Calculations on Nb_Hf in monoclinic HfO2 [P21/c, monoclinic] (charge -1, spin 1, about C1 symmetry, nucleus: Nb with 7 O at 2.11 to 2.28 Å, part of the defect and with the most spin) with DD-PBE0 on HSE06 geometries (remark: transition-metal guests' couplings missed their lab check; much of the isotropic part may be the PAW potential's error; the PAW potential put a test molecule's isotropic part far off; the orbital term is left out, and may be large) yield an A_iso(⁹³Nb) of -246 MHz.